Computed values

| crystal | symmetry | functional | electron effective mass m* [m0] |
|---|---|---|---|
| CdSn$_{2}$O$_{2}$Br$_{2}$ | C2/m | rVV10 | 0.43 |
| AgRhS2 | R-3m | HISS | 0.34 |